| formula | symmetry | method | cell volume per atom [A^3/atom] |
|---|---|---|---|
| hexagonal Li₂PtSi₃ | P6₃/mmc, no. 194 | r2SCAN | 14.4 |